Simulation summary

Within r2SCAN+rVV10 in VASP, SiH(NMe2)3 adsorbed on Si(111), with one CH3 on each top Si atom (undissociated, 0.87 molecules/nm²) (remark: not checked against measurements) is found to have an adsorption energy (negative if bound) of -0.50 eV.